Compound, Case, Functional, Remark, Result
interstitial O atom in the vicinity of the a-SiO2/a-InGaZnO4 interface, "z = 3.7 Å into a-InGaZnO4 (z = 0 at interface 1), nearest bonded atoms 1 O at q = +2, 2 Ga and 1 In at q = -2", HSE06 hybrid DFT, one site in one model; includes a wider rearrangement of the stack; the defect moves or rebonds away from this site; its depth differs with its charge; this method missed its lab check, "spacing of the (q/q−1) and (q+1/q) charge transition levels, U_eff = ε(q/q−1) − ε(q+1/q), at q = 0 1.11 eV"
V_O near the SiO2/polar-face 4H-SiC interface (model 3), "depth 3.8 Å from interface 1 into amorphous SiO2, 4H-SiC Si face (0001), site bonded to 2 Si", TASK, one site in one model; includes a wider rearrangement of the stack; the carrier is trapped on other atoms nearby; its rebonding leaves an atom further out short of a bond; not converged with the cell's size; the same calculation in HSE06 missed its lab check, "spacing of the (q/q−1) and (q+1/q) charge transition levels, U_eff = ε(q/q−1) − ε(q+1/q), at q = +1 -0.96 eV"
"near-interface V_Ga, fully strained (pseudomorphic) In0.5Ga0.5As on InP(001)", "5.2 Å inside the In0.5Ga0.5As layer from interface no. 1, 4-fold As coordination", r2SCAN meta-GGA, one site in one model; the defect moves or rebonds away from this site; a broken-symmetry spin state; the same calculation in HSE06 missed its lab check, "spacing of the (q/q−1) and (q+1/q) charge transition levels, U_eff = ε(q/q−1) − ε(q+1/q), at q = -1 -0.09 eV"
interstitially incorporated H close to where an amorphous Al2O3 film meets a single layer of WSe2, "0.4 Å into monolayer WSe2 from interface 2, bonded to 1 O in charge state +1 and to 1 Al in charge state -1", HSE06+D3(BJ), one site in one model; includes a wider rearrangement of the stack; not converged with the cell's size; its depth differs with its charge; this method missed its lab check, "spacing of the (q/q−1) and (q+1/q) charge transition levels, U_eff = ε(q/q−1) − ε(q+1/q), at q = 0 -2.24 eV"
"vacant As site close to the coherent, pseudomorphic In0.5Al0.5As/In0.5Ga0.5As(001) interface", "z = 9.5 Å into In0.5Ga0.5As, with z = 0 at interface 2, site surrounded by 2 Ga and 2 In nearest neighbours", HISS, one site in one model; not converged with the cell's size; the same calculation in HSE06 missed its lab check, "spacing of the (q/q−1) and (q+1/q) charge transition levels, U_eff = ε(q/q−1) − ε(q+1/q), at q = 0 -0.04 eV; spacing of the (q/q−1) and (q+1/q) charge transition levels, U_eff = ε(q/q−1) − ε(q+1/q), at q = -1 0.47 eV"
Ga vacancy near the interface of Si3N4 on polar Al0.25Ga0.75N, "site 3.2 Å inside Al0.25Ga0.75N from interface 1, where the metal face (0001) of Al0.25Ga0.75N meets Si3N4, with 4 N nearest neighbours", r2SCAN meta-GGA, one site in one model; the same calculation in HSE06 missed its lab check, "spacing of the (q/q−1) and (q+1/q) charge transition levels, U_eff = ε(q/q−1) − ε(q+1/q), at q = -1 0.32 eV; spacing of the (q/q−1) and (q+1/q) charge transition levels, U_eff = ε(q/q−1) − ε(q+1/q), at q = -2 0.46 eV"
a Si vacancy near the interface of HfO2 on Si(001), "3.0 Å into the Si from interface 2, the lower (001) face of Si against HfO2, at a site bonded to 4 Si", HSE06 hybrid DFT, one site in one model; a nearby site is lower; a lower state of another sort isn't counted; not converged with the cell's size; a broken-symmetry spin state; this method missed its lab check, "spacing of the (q/q−1) and (q+1/q) charge transition levels, U_eff = ε(q/q−1) − ε(q+1/q), at q = +1 0.27 eV; spacing of the (q/q−1) and (q+1/q) charge transition levels, U_eff = ε(q/q−1) − ε(q+1/q), at q = 0 0.47 eV"
Ga on As's site near the interface of Al2O3 on cation-terminated In0.5Ga0.5As(001), "7.9 Å into the In0.5Ga0.5As from interface 2, the lower cation-terminated (001) face of In0.5Ga0.5As against Al2O3, at a site bonded to 2 Ga + 2 In", HISS, one site in one model; the same calculation in HSE06 missed its lab check, "spacing of the (q/q−1) and (q+1/q) charge transition levels, U_eff = ε(q/q−1) − ε(q+1/q), at q = 0 0.48 eV; spacing of the (q/q−1) and (q+1/q) charge transition levels, U_eff = ε(q/q−1) − ε(q+1/q), at q = -1 0.41 eV"
substitutional nitrogen impurity (N_O) in an amorphous oxide of In and Ga in the atomic ratio 1:5, "at the oxygen site whose three bonds to gallium measured 1.84, 1.91 and 1.95 Å before defect formation", DD-PBE0, "a learned potential made the glass; not checked against measurements, and a related check on crystals missed; a single hole may be bound too weakly; one site in one model", effective correlation energy U_eff 0.06 eV
O vacancy close to the GaN(0001)/Al2SiO5 interface, "3.0 Å into amorphous Al2SiO5 from interface 1 (Ga face, (0001), of GaN against Al2SiO5), site bonded to 1 Al + 1 Si", HSE06 hybrid DFT, one site in one model; includes a wider rearrangement of the stack; not converged with the cell's size; a lower structure may be missing; this method missed its lab check, "spacing of the (q/q−1) and (q+1/q) charge transition levels, U_eff = ε(q/q−1) − ε(q+1/q), at q = +1 -1.59 eV"
V_O near the interface of amorphous HfO2 deposited on monolayer WSe2, "interface 1, depth 6.3 Å into a-HfO2, 3 hafnium neighbors", r2SCAN+rVV10, one site in one model; a nearby site is lower; a lower state of another sort isn't counted; includes a wider rearrangement of the stack; not converged with the cell's size; a lower structure may be missing; the same calculation in HSE06 missed its lab check, "spacing of the (q/q−1) and (q+1/q) charge transition levels, U_eff = ε(q/q−1) − ε(q+1/q), at q = +1 0.12 eV"
oxygen vacancy near the a-La2O3/a-HfO2 interface, "z = 0.5 Å into a-HfO2 (z = 0 at interface 1), bonding neighbors: 2 Hf, 2 La", TASK, one site in one model; a lower structure may be missing; the same calculation in HSE06 missed its lab check, "spacing of the (q/q−1) and (q+1/q) charge transition levels, U_eff = ε(q/q−1) − ε(q+1/q), at q = +1 0.03 eV"